Simulation summary

ordered W₀.₈Mo₀.₂S₂ (#8), 2D slab, 2 monolayers by PBE+D3(BJ) => cleavage energy 0.57 J/m²
ScAl₃Ga₄S₁₂ (#146) by DFT-LDA (remark: doubtful: it includes the strain energy of another functional's geometry) => energy of formation -1.01 eV per atom
chalcopyrite CuGaSe₂ by PBE+D3(BJ) (remark: doubtful: it includes the strain energy of another functional's geometry) => energy of formation -0.44 eV per atom [measured: formation enthalpy -316.6 kJ/mol]
KBiF₆ (#132) by B3LYP => computed band gap 5.35 eV
In₂GaSb₂Bi (010) (#44), 9.2 Å thin film by DFT (PBEsol) => electron affinity 4.05 eV
Sc₆GaB₂Al₃N₁₂ (#157) by DFT (PBEsol) (remark: doubtful) => hole mass (harmonic mean over directions) 3.173 m_e
Ga₄Al₂P₃As₃ (#156), Al_P (q = 0) center (site 3 of 3), 36 atoms per supercell by DFT-LDA (remark: doubtful: the moment doesn't fit the electron count, so bands are partly filled on this k-mesh) => net spin moment of the cell 0.532 μB, largest spin moment on one atom 0.048 μB
Zn4S3Se (Cm), (010) surface, 5.9 Å film by DFT (PBE) => ionization potential 5.95 eV